formula & symmetry & case & theory & theoretical band gap [eV] \\
\hline
Mo2VSe5Te & Cm & - & PBEsol+DMFT & 0.00 \\
Na$_{2}$SrO$_{2}$(11$\bar{2}$0) surface & P$\bar{3}$m1 & film thickness 9.4 Å & HISS+SOC & 3.55 \\